Measurements on InN (phase not stated) find a band gap of 0.7 eV (298 K, low doping, approximate). At the r²SCAN+rVV10 level, 4H-indium nitride shows a calculated electronic band gap of 0.00 eV. At the the study of adsorption in HSE06+D4 (starting from r²SCAN's structures) level, a (010)-oriented surface of copper zinc aluminum sulfide (CuZn2AlS4) (space group Pc, No. 7) shows an E_ads of CO (HSE06+D4) of -0.61 eV. According to r²SCAN+rVV10, calcium tin telluride (Ca4Sn3Te7) (space group R-3m, No. 166) has a volume of 32.0 Å3/atom. According to the study of doping limits (r²SCAN, against HSE06's band edges), Al5C3N (space group P63mc) has an n-type dopability limit below the conduction-band minimum (CBM) of 0.45 eV, a p-type doping limit above the VBM of 1.20 eV and a larger of the n-type and p-type doping limits of 1.20 eV. According to HSE06, K6Ba6In5AlP12 (space group P21212) has a calculated electronic band gap of 1.68 eV. According to BEEF-vdW, on RPBE's structures, a (11-21)-oriented surface of epsilon-nickel nitride has a ΔE_ads of H* (DFT, BEEF-vdW) of -0.74 eV. According to r²SCAN+rVV10, a (110)-oriented surface of actinium silver sulfide (Ac5AgS4) (space group P4/mmm, No. 123) has a WF of 2.35 eV. At the r2SCAN level, the Ba-Tb-Rh-Ir compound Ba4Tb8Rh14Ir9 (space group P2/m, No. 10) shows a volume of 19.1 Å3/atom. At the r2SCAN level, the Cu-Bi compound CuBi (space group Pmma, No. 51) shows a magnetic moment per atom of 0.00 μ_B/atom. At the r²SCAN+rVV10 level, a (001)-oriented surface of BC18O2F15 (space group P-1, No. 2) shows a surface energy per unit area of 0.10 J m-2. At the r2SCAN level, barium neodymium copper oxide (Ba2NdCu3O6) (space group P4/mmm, No. 123) shows a formation energy of -2.09 eV/atom. At the r2SCAN level, ScGe (scandium monogermanide) (space group P-62m, No. 189) shows a formation energy of -0.83 eV/atom. At the r2SCAN level, a (0001)-oriented surface of zirconium bismuth nitride (Zr3Bi2N2) (space group R-3m, No. 166) (remark: on (0001), nearest to Bi) shows a r²SCAN barrier height Eb for dissociative chemisorption of gaseous H2 of 3.06 eV and an ETS(H2 dissociation, r²SCAN) of 3.06 eV. According to r²SCAN+rVV10, Na2HI (space group Cmcm, No. 63) has a magnetic moment per atom of 0.00 μ_B/atom. According to r²SCANh, GdZn6Sn5Sb2As9S (space group P1, No. 1) has a largest local moment of 7.03 Bohr magnetons and a μ_0M_s of 0.13 T. According to r2SCAN, hafnium ruthenium silicide (HfRu8Si7) (space group Pm-3m, No. 221) has a density of 9.52 g cm⁻³, an E_hull (compound itself excluded from the hull) of 33 meV per atom, a cohesive energy Ec of 6.26 eV/atom and a total density of states (TDOS) at EF of 0.16 per eV per atom.